First-principles data

DFT-r2SCAN gives SmMg3Rh2Ag2 in P4/mmm, tetragonal (remark: 4f moments left out) a total magnetic moment per atom of 0.00 μB per atom.
G0W0 with the Bethe-Salpeter equation (from r²SCAN) gives calcium sulfate (CaSO4) in Cmce, orthorhombic (remark: estimated for the indirect exciton, with the direct one at 9.00 eV) a theoretical Eg^opt (G0W0+BSE) of 8.70 eV.
r²SCAN+U gives KNa2Ni3O6 in Cm, monoclinic a density of 4.72 g cm⁻³ and an energy relative to competing phases of 22 meV per atom.
r²SCAN+rVV10 predicts that Bi3O2Cl2F3 in P-1 has a formation enthalpy of -1.92 eV/atom.
DFT-r2SCAN gives inverse perovskite Sr3GeO in Pnma, orthorhombic a total magnetic moment per atom of 0.00 μB per atom.
DFT-r2SCAN gives Tl2GeS3 in P-1, triclinic a formation enthalpy of -0.48 eV/atom.
DFT-HSE06 gives Bi3SbI2Br2 in Cm, monoclinic a theoretical E_gap of 1.00 eV.
r²SCAN+rVV10 predicts that rhombohedral BaBiO3 in R-3 has a formation enthalpy of -2.07 eV/atom.
PBEsol+DMFT at 600 K gives niobium monoxide (NbO) in Pm-3m, cubic (double counting: following, kelvin: 600) a smaller of the magnetic-ion shares of the valence and conduction band edge states in DMFT, taken as 0 when no gap exists or a wide band sets it of 0.0 %.
derived from the RPA on formation and cohesion (on PBEsol's orbitals) gives WC-type vanadium nitride in P-6m2, hexagonal a RPA formation energy per N atom of -2.32 eV.
r²SCAN+rVV10 gives EuBi3O4Cl4 in Pmm2, orthorhombic a formation enthalpy of -1.89 eV/atom.
r²SCAN+rVV10 predicts that K3HgI5 in Cmc21 has a density of 3.93 g cm⁻³ and a cohesive energy Ec of 2.39 eV/atom.